ZnIn$_2$SnO$_6$ [R3]
functional: a search for surface states (r2SCAN)
remark: may differ on a face or cut of like energy; a learned potential puts a cut that couldn't be used 0.25 J/m² lower
computed semilocal surface band gap: 1.32 eV

(102) TlAgTe$_2$ surface [P4/nmm]
functional: r2SCAN+rVV10
remark: perhaps lowered by a distortion
surface energy: 0.4 J/m2

Cu$_2$ZnSiSe$_4$ [Pmn2$_1$]
functional: r2SCAN meta-GGA
density: 5.28 g/cm³
energy above competing phases: 2 meV/atom
cohesive energy: 3.50 eV/atom
experiment: density = 5.22 g/cm³ (orthorhombic, experimental density)

Sr$_2$Ru$_3$O$_8$ [C2/m]
functional: r2SCAN meta-GGA
elongation of the equilibrium shape: 1.07
flatness of the equilibrium shape: 1.14
share of the equilibrium shape on its main form of face: 36 %
mean surface energy of the equilibrium shape: 0.949 J/m²
formation energy of a 5 nm particle: -1.707 eV per atom
sphericity of the equilibrium shape: 0.91